{"formula": "F_O defect in amorphous InGaZnO4 with a low mass density of 5.24 g cm⁻³", "case": "averaged over sites", "xc": "DFT (r2SCAN)", "remark": "a learned potential made the glass; not checked against measurements; a lower hop is often missed; one hop doesn't show how mobile it is", "minimum Ea for a single F hop (q = +1) [eV]": 1.24}